Calculated properties

the (310) MoMn surface [Pm-3m] was studied in r²SCAN, where its work function equals 3.9 eV.